Crystal, Space group, System, Functional, Remark, Result
beta-Ga2O3, C2/m, "As on Ga's site, charge +1, spin 1/2, on the Ga site with 4 O at a mean 1.84 Å, about Cs symmetry, nucleus: As with 4 O at 1.77 to 1.92 Å, part of the defect and with the most spin", HSE06, this charge is never the stable one, quadrupole coupling eQVzz/h of ⁷⁵As -45.3 MHz; field-gradient asymmetry η 0.70; net spin on the atom (in its Voronoi cell) 0.323 electrons; net s spin on the atom (in its PAW sphere) 0.191 electrons; net p spin on the atom (in its PAW sphere) 0.052 electrons; net d spin on the atom (in its PAW sphere) 0.008 electrons
Al(CH3)3 adsorbed on Mo(110) precovered with 2.9 (CH3)3CN per nm², -, 1.75 nm² cell, RPBE//rev-vdW-DF2, the same calculation in rev-vdW-DF2 missed its lab check on clean surfaces; an adsorbed state may be short-lived; the clean surface's cell may differ in width, change in adsorption energy from the clean surface (positive if weaker) 2.29 eV
iridium, "Fm3̄m, cubic", "freestanding 5.01-nm-thick (100)-oriented thin film, 26-layer slab", RPBE on rescaled r2SCAN geometries, -, density of states at the Fermi level 1.02 states/(eV atom)
quartz (silicon dioxide), "P3₂21, trigonal", "vacancy-F pair (v_{O}–F_{O}), spin-polarized, total moment 1 μB at charge state +2 and 0 μB at charge state +1, not the lowest-energy structure but a metastable one at charge state +1", r2SCAN, one charge is never the lowest (negative U); the pair isn't bound at some charges; such energies were too low in their lab check, vertical emission energy if radiative (electron capture at charge +2) 3.12 eV; vertical photoionization energy (electron release from charge +1) 6.53 eV; vertical emission energy if radiative (hole capture at charge +1) 0.08 eV; vertical photoionization energy (hole release from charge +2) 3.49 eV
Si vacancy near the interface of SiO₂ on the polar faces of 4H-SiC (model 3), -, "4H-SiC(0001) Si face against SiO₂, interface 1, 3.2 Å into the 4H-SiC, 4 C nearest neighbours", HSE06, one site in one model; one charge is only metastable; this method missed its lab check, vertical level above valence band of 4H-SiC (charge -3 to -4) 3.69 eV; relaxation energy after the vertical transition (charge -3 to -4) 0.39 eV; vertical level above valence band of 4H-SiC (charge -4 to -3) 2.94 eV; relaxation energy after the vertical transition (charge -4 to -3) 0.36 eV; mass-weighted displacement ΔQ between the charge states (-3/-4) 0.9 amu^½ Å
amorphous In-Zn oxide (In:Zn = 1:3), -, "Zn atom (neighbours O at 1.93, 1.98, 2.02 and 2.04 Å; nearest metal Zn at 2.91 Å; 2.23 Å from the defect) at interstitial H (charge +1; as a hydroxyl; nearest metals Zn at 2.2 Å, Zn at 2.5 Å, In at 2.7 Å, In at 2.8 Å and Zn at 2.8 Å)", LAK on r2SCAN geometries, such values missed their lab check; a learned potential made the glass, quadrupole coupling C_Q of ⁶⁷Zn 16.7 MHz; field-gradient asymmetry η 0.41
"Si(111), with one OH on each top Si atom", -, "ordered monolayer of the aminosilane C10H17NSi (O-H* + R-SiMe2(NMe2) → O-SiMe2R* + HNMe2, R = phenyl), 2.23 molecules per square nanometre, with 2 in the computational cell", rev-vdW-DF2, not checked against measurements, "reaction energy per molecule (from the uncoated surface and the gas, negative if favourable) -0.99 eV; reaction energy per area (from the uncoated surface and the gas, negative if favourable) -2.2 eV/nm²"
a-InGaZnO (In:Ga:Zn = 1:4:1), -, "O atom (bonded to 2 Ga and 1 Zn; 3.82 Å from the defect) at an O vacancy (charge +2; the missing O was bonded to 1 In, 1 Ga and 1 Zn; nearest metals Ga at 2.4 Å, Zn at 2.6 Å, In at 2.6 Å, Ga at 2.8 Å and Ga at 2.9 Å)", r2SCAN, "not checked against measurements; a learned potential made the glass; without the cell's charged background, about 0.2 eV higher per unit of positive charge; with the core hole its sign may differ", initial-state O 1s binding-energy shift (relative to its element's mean in the defect-free film) -0.05 eV; initial-state O 1s binding-energy shift (relative to the same atom without the defect) 0.33 eV
amorphous InGaZnO₄ with a surface OH density of 6.9 nm⁻², -, "band of the bend of OH bonded to Ga and Hf (the lower in wavenumber of 2 such; one mode per cell) at the reacting site after the step O-H* + HfCl4 → O-HfCl3* + HCl, cell area 1.2 nm²", PBEsol, "not checked against measurements; one small patch, and a learned potential made the glass; the product may have lower forms", "infrared intensity (per cell, field normal to the surface) 4.0 km/mol"
ZrCl4 adsorbed on bare GaSb(110), -, "coverage 0.63 per nm², intact", ωB97M-V//r2SCAN+rVV10, the same calculation in r2SCAN+rVV10 missed its lab check, adsorption energy (negative if bound) -1.19 eV
amorphous In-Ga mixed oxide with a molar In-to-Ga ratio of 1:5, -, "Ga atom (bonded to 4 O; 3.46 Å from the defect) at interstitial H (charge +1; as a hydroxyl; nearest metals Ga at 2.4 Å, Ga at 2.5 Å, Ga at 2.6 Å, Ga at 3.0 Å and Ga at 3.4 Å)", HSE06 on r2SCAN geometries, such values missed their lab check; a learned potential made the glass, quadrupole coupling C_Q of ⁷¹Ga 15.4 MHz
amorphous In-Zn mixed oxide with a molar In-to-Zn ratio of 1:5, -, "O atom (neighbours Zn at 1.95 Å (which has 4 O), In at 2.11 Å (6 O), In at 2.14 Å (6 O); 3.74 Å from the defect) at an O vacancy with one H 2.7 Å away (charge -1; as H on metal; the missing O was bonded to 4 Zn; the metals nearest to the vacant site are Zn at 1.6 Å, Zn at 1.7 Å, Zn at 1.7 Å, Zn at 2.8 Å and Zn at 3.1 Å)", LAK on r2SCAN geometries, "such values missed their lab check; a learned potential made the glass; metals trap two of the electrons, and in HSE06 such forms are almost never as stable as charge +1", quadrupole coupling C_Q of ¹⁷O -3.86 MHz; field-gradient asymmetry η 0.73
a-HfO₂ on monolayer WS₂, -, Hf atom (bonded to 7 O at 2.03 to 2.26 Å; 2.7 Å from the defect's centre; 4.8 Å into the amorphous HfO2 from the interface) at interstitial H (charge +1; 5.8 Å into the amorphous HfO2 from the interface) in a stack, HSE06 ΔSCF on HSE06+D3(BJ) geometries, atoms' shifts narrowly missed their lab check; one small model of the interface; the frozen core made Hf's shifts 21% too large in test molecules, core-level Hf 4f binding-energy shift (relative to the mean line inside the amorphous HfO2 without the defect) 0.32 eV
InSb (F-43m) with Se replacing 6.25% of the Sb atoms (9.0×10²⁰ cm⁻³), -, "periodically repeated neutral impurity, at the pure host's r2SCAN+rVV10 lattice constants, SOC not included", LAK on r2SCAN geometries, the same calculation in HSE06 missed its lab check, calculated change in the band gap (undoped host with as many electrons in jellium) -0.010 eV
HfZrO4, P21, "Y on Hf's site, an ordered alloy", HSE06, -, displacement of the Y atom from the lattice site (charge +1) 0.07 Å
hydroxylated monoclinic HfO₂(1̄11) slab carrying 2.3 bridging and 2.3 terminal OH groups per square nanometer, -, "band of the bend of CH bonded to two C and Hf (the 2nd highest in wavenumber of 6 such; 2 modes per cell) at the reacting site after the step O-H* + HfCp2Cl2 → O-Hf(C5H5)2Cl* + HCl, cell area 1.3 nm²", r2SCAN+rVV10, not checked against measurements; the product may have lower forms, "infrared intensity (per cell, field normal to the surface) 0.2 km/mol"
a-InGaZnO (In:Ga:Zn = 5:1:6), -, metal with a share of the trapped electrons at an O vacancy (charge 0), HSE06 ΔSCF on r2SCAN geometries, not checked against measurements; a learned potential made the glass; some sites may ionize in a larger cell; some sites include a lasting rearrangement of the glass, "core-level Ga 2p binding-energy shift (relative to its element's mean in the defect-free film, mean over 7 sites where that is Ga) -0.47 eV; core-level Ga 2p binding-energy shift (relative to its element's mean in the defect-free film, lowest of 7 sites where that is Ga) -1.03 eV; core-level Ga 2p binding-energy shift (relative to its element's mean in the defect-free film, highest of 7 sites where that is Ga) 0.03 eV; scatter (1σ) of the core-level Ga 2p binding-energy shift (over 7 sites where that is Ga) 0.31 eV; core-level In 3d binding-energy shift (relative to its element's mean in the defect-free film, mean over 26 sites where that is In) -0.34 eV; core-level In 3d binding-energy shift (relative to its element's mean in the defect-free film, lowest of 26 sites where that is In) -0.91 eV"
aqueous equilibrium [Ge(OH)₅]⁻ + C₃H₆O₃ ⇌ [Ge(C₃H₄O₃)(OH)₃]⁻ + 2 H₂O, -, "ligand, in any protonation state: L-lactate", PBE0-D3(BJ)/SMD//B3LYP-D4 with 12 explicit outer waters, "not checked against measurements, and ωB97M-V/SMD's mean absolute error on binding constants is 2.5 log units", log10 of the equilibrium constant at 25 °C 10.4
a Si vacancy with added 2 H near the interface of HfO2 on Si(001), -, "3.1 Å into the Si from interface 1, the upper (001) face of Si against HfO2", HISS, one site in one model; a metastable level in HSE06; the same calculation in HSE06 missed its lab check, transition level above valence band of Si (+1/0) 0.09 eV
m-zirconium oxide, -, "substitutional Ti impurity at the Zr site (Ti_{Zr}), total magnetization (μB): 0 for q = 0, 1 for q = -1", HSE06 + one-dimensional multiphonon theory, "near or past the s-wave limit, so it only shows fast capture; depends on where the coupling is taken; such values missed their lab check badly, and real capture can be far faster", direct multiphonon capture cross-section at 300 K (electron capture at charge 0) 1.7e-14 cm²; direct multiphonon capture cross-section at 150 K (electron capture at charge 0) 2e-14 cm²; direct multiphonon capture cross-section at 450 K (electron capture at charge 0) 1.7e-14 cm²; direct multiphonon capture coefficient at 300 K (electron capture at charge 0) 1.1e-07 cm³/s; activation energy of the capture cross-section near 300 K (electron capture at charge 0) 0.00 eV
a-InGaZnO (In:Ga:Zn = 1:3:6), -, "O atom (bonded to 4 Zn at 1.95 to 2.06 Å), defect-free quenched configuration #6", LAK on r2SCAN geometries, such values missed their lab check; a learned potential made the glass, quadrupole coupling C_Q of ¹⁷O 2.54 MHz
a-InGaZnO (In:Ga:Zn = 10:1:1), -, "O atom (bonded to 3 In; 3.55 Å from the defect) at an O vacancy holding two H (charge +2; as one H on metal and a hydroxyl; the missing O was bonded to 3 In and 1 Ga; nearest metals Ga at 1.8 Å, In at 2.2 Å, In at 2.5 Å, In at 2.8 Å and In at 3.6 Å)", r2SCAN, "not checked against measurements; a learned potential made the glass; includes a lasting rearrangement of the glass; without the cell's charged background, about 0.2 eV higher per unit of positive charge; with the core hole its sign may differ", initial-state O 1s binding-energy shift (relative to its element's mean in the defect-free film) -0.10 eV; initial-state O 1s binding-energy shift (relative to the same atom without the defect) 0.12 eV
gas-phase silylation Ru(acac)2(CO)2 + SiH2Cl2 → Ru(SiHCl2)(acac)(CO)2 + Hacac, -, "Hacac: acetylacetone (enol), acac: acetylacetonate", transition-state theory with Eckart tunneling on PW6B95-D3(BJ)//ωB97X-D3(BJ), "not checked against measurements; part of the path wasn't followed, so the barrier may be higher", "log10 of the rate constant in cm³ molecule⁻¹ s⁻¹ (100 °C, high-pressure limit) -27.4; log10 of the rate constant in cm³ molecule⁻¹ s⁻¹ (200 °C, high-pressure limit) -24.9; log10 of the rate constant in cm³ molecule⁻¹ s⁻¹ (300 °C, high-pressure limit) -23.2; log10 of the rate constant in cm³ molecule⁻¹ s⁻¹ (400 °C, high-pressure limit) -22.0"
rock salt magnesia, -, "Na-Na pair (Na_{Mg}–Na_{Mg}), minimum-energy configuration at every charge state", DD-r2SCAN, the supercell may bias an open shell's anisotropy; not checked against measurements, "lowest principal value of the elastic dipole (positive if it expands the crystal) (charge -1, Fermi level at the valence band top) 10.0 eV; middle principal value of the elastic dipole (positive if it expands the crystal) (charge -1, Fermi level at the valence band top) 13.5 eV; highest principal value of the elastic dipole (positive if it expands the crystal) (charge -1, Fermi level at the valence band top) 14.0 eV"